Calculated properties

Crystal	Symmetry	Case	experiment	Functional	Result
MnSn2F6	P21/c, no. 14	element: Mn	-	PBEsol+U+V (U and V by linear response)	band gap by PBEsol+U+V 3.54 eV
KAgS	P63/mmc, no. 194	-	-	r2SCAN meta-GGA	energy of formation -0.80 eV/atom
NaBiPd2F8	I422	-	-	HSE06 hybrid DFT	calculated band gap 3.23 eV
K2Sr2W3O12	P1	-	-	r2SCAN meta-GGA	calculated band gap 4.66 eV
NaLiS	P4/nmm, no. 129	-	-	r2SCAN meta-GGA	bulk modulus 38 GPa
HgSnBr2F4	I-4m2	-	-	r2SCAN+rVV10	volume 20.7 Å³/atom
CeIr4Al4	P4/nmm, no. 129	-	-	r2SCAN meta-GGA	density 11.62 g/cm³; energy above competing phases -2 meV/atom; cohesive energy 6.21 eV/atom; states at Fermi level 0.43 per eV per atom
La2ThPt3Ge3	Amm2, no. 38	-	-	r2SCAN meta-GGA	density 10.67 g/cm³; energy above competing phases 18 meV/atom; cohesive energy 5.90 eV/atom; states at Fermi level 0.61 per eV per atom
Li6Cu2Zn3O8	Pmm2	-	-	r2SCAN meta-GGA	energy of formation -1.60 eV/atom
Nb3W	Pm-3n, no. 223	-	-	r2SCAN meta-GGA	volume 17.8 Å³/atom
KMn4AsS3	Amm2, no. 38	transition: Néel	-	PBE+U linear response	Curie-Weiss temperature by linear response -1802 K; magnon bandwidth by linear response 121 meV; magnon speed by linear response 33.7 km/s
LaAuSi	I-4m2, no. 119	-	-	r2SCAN meta-GGA	volume 23.5 Å³/atom
Rb2VO3	Cmcm, no. 63	-	-	r2SCAN+U	largest atomic moment 0.65 μB; magnetisation 0.00 T; lead of parallel spins over the best other order -88 meV per magnetic atom
Mg4CdTe5	I-4m2, no. 119	-	-	HSE06 hybrid DFT	volume 34.1 Å³/atom
FeOsCl8	P2/c	-	-	r2SCAN+U+rVV10	energy of formation -0.72 eV/atom
CdI2-type MgI2	-	-	density 4.48 g/cm³ (C6), cohesive energy 180 kcal/mol	r2SCAN+rVV10	density 4.49 g/cm³; energy above competing phases -654 meV/atom; cohesive energy 2.80 eV/atom